According to optB88-vdW//rev-vdW-DF2, the reaction 2 Ru(EtCp)2(g) + 3 SiH4(g) → Ru2Si3(s) + 8/3 cyclo[C(CHCH3)CHCHCHCH](g) + 8/3 C2H4(g) + 4 CH4(g) (remark: this method missed its lab check, putting depositions too far uphill) has an electronic reaction energy of -3.26 eV, a reaction free energy with each gas at 1 bar (200 °C) of -6.36 eV, a reaction free energy with each gas at 1 bar (300 °C) of -7.09 eV and a reaction free energy with each gas at 1 bar (400 °C) of -7.80 eV.